At the LDA level, AuZr₂Hf in No. 123 shows a density of states N(E) averaged over approximately EF ± 0.4 eV of 0.846 states/eV per atom.
According to PBEsol, Ga substituting for Co in MgTl2CoF6 in Fm-3m (1 in 4) has a density of states N(E) averaged over approximately EF ± 0.4 eV of 0.315 states/eV per atom, a near-EF spin polarization of -100 %, a total magnetization of the cell of 8 Bohr magnetons and a largest atomic spin magnetic moment of 2.409 Bohr magnetons.
At the LDA level, SnGaPtBaGe in No. 39 shows a density of states N(E) averaged over approximately EF ± 0.4 eV of 0.365 states/eV per atom.
At the r2SCAN level, Ni₃Cr in No. 123 shows a density of states N(E) averaged over approximately EF ± 0.4 eV of 1.369 states/eV per atom.
According to HSE06, the neutral point defect Pt_Se in PtLa₂Se in No. 194 (periodic cell with 32 atoms) has a density of states N(E) averaged over approximately EF ± 0.4 eV of 0.511 states/eV per atom.
At the r2SCAN level, the neutral point defect Nᵢ in Rh₉Nb₂Sc in No. 123 (periodic cell with 48 atoms) shows a density of states N(E) averaged over approximately EF ± 0.4 eV of 0.646 states/eV per atom.
At the PBEsol+SOC level, LaPt4Si in Cmmm shows a density of states N(E) averaged over approximately EF ± 0.4 eV of 0.433 states/eV per atom.
At the PBEsol level, the neutral point defect Ag_Al (site 1 of 3) in Al₆Ag in No. 166 (periodic cell with 28 atoms) shows a density of states N(E) averaged over approximately EF ± 0.4 eV of 0.352 states/eV per atom.
At the r2SCAN level, the neutral point defect Pd_La (12-fold site) in Pd₅La₂Si₂ in No. 123 (periodic cell with 36 atoms) shows a density of states N(E) averaged over approximately EF ± 0.4 eV of 0.498 states/eV per atom.
At the PBEsol level, 4H-Ag in P63/mmc shows a density of states N(E) averaged over approximately EF ± 0.4 eV of 0.270 states/eV per atom.
At the HSE06 level, Zn₆TaTi₂ in No. 191 shows a density of states N(E) averaged over approximately EF ± 0.4 eV of 0.466 states/eV per atom.
At the HSE12s level, the point defect S_P in Ti₈C₃P₂N₃ in No. 164 (x_S = 25%) shows a density of states N(E) averaged over approximately EF ± 0.4 eV of 0.236 states/eV per atom.
At the rMS-RPBEl level, GaIrSr₂O₆ in No. 12 shows a density of states N(E) averaged over approximately EF ± 0.4 eV of 0.382 states/eV per atom, a near-EF spin polarization of -48.99 % and a largest atomic spin magnetic moment of 1.070 Bohr magnetons.
At the r²SCAN+SOC level, the point defect F_C (next to 3 Hf and 3 Zr) in Zr₃Hf₂C₂N₃ in No. 160 (site fraction 1/8) shows a density of states N(E) averaged over approximately EF ± 0.4 eV of 0.276 states/eV per atom.
At the HSE06 level, the neutral point defect Snᵢ in Sn₄Ni₃PdSr₂ in No. 115 (periodic cell with 30 atoms) shows a density of states N(E) averaged over approximately EF ± 0.4 eV of 0.400 states/eV per atom.
At the r2SCAN level, the neutral point defect Si_B in Mn₂LaBSi₂ in No. 123 (periodic cell with 24 atoms) (remark: doubtful: the cells may be in different spin or electronic states, so their differences needn't come from the stated change) shows a density of states N(E) averaged over approximately EF ± 0.4 eV of 0.421 states/eV per atom, a near-EF spin polarization of 11.54 %, a total magnetization of the cell of 6.887 Bohr magnetons and a largest atomic spin magnetic moment of 1.285 Bohr magnetons.
According to HSE06, the point defect Cu_Ni in Ni₄TiMg in No. 216 (site fraction 1/16) has a density of states N(E) averaged over approximately EF ± 0.4 eV of 0.533 states/eV per atom.
According to LDA, YSr₂S₃ in No. 164 has a density of states N(E) averaged over approximately EF ± 0.4 eV of 0.264 states/eV per atom.
At the PBEsol level, the point defect Zr_Nb in Al₅Nb in No. 15 (site fraction 1/6) shows a density of states N(E) averaged over approximately EF ± 0.4 eV of 0.388 states/eV per atom.
According to PBEsol, a neutral Hf vacancy (next to 6 N) in Hf8C3N3S2 in P-3m1 (48-atom cell) has a density of states N(E) averaged over approximately EF ± 0.4 eV of 0.249 states/eV per atom.
At the PBEsol level, Cu substituting for Rh in Ir3Rh2 in I4/mmm (1 in 10) shows a density of states N(E) averaged over approximately EF ± 0.4 eV of 1.087 states/eV per atom.
At the r2SCAN level, a vanadium-on-Nb substitution in Nb₃S₄ in No. 176 (site fraction 1/12) shows a density of states N(E) averaged over approximately EF ± 0.4 eV of 0.425 states/eV per atom.
According to SG4, the point defect Al_Zn (site 2 of 5) in Zn₇AuY₂ in No. 21 (site fraction 1/21) has a density of states N(E) averaged over approximately EF ± 0.4 eV of 0.519 states/eV per atom.
At the mBEEF level, InAu₁₄Pd in No. 38 shows a density of states N(E) averaged over approximately EF ± 0.4 eV of 0.284 states/eV per atom.